Computed values

the reaction Ni(CH2CHCH2)2* → Ni(CH2CHCH2)(CH2CHCH)* + H* on Ni/Si-terminated NiSi(111) precovered with 7.8 Ni per nm², 1.16 nm² cell
functional: optB88-vdW//rev-vdW-DF2
remark: the same calculation in rev-vdW-DF2 missed its lab check on clean surfaces' barriers; the barrier may be far too high, as the path may not begin at the reactant's lowest pose; a lower path, on which other bonds change too, may exist
TS energy vs. gas-phase reactant: -2.65 eV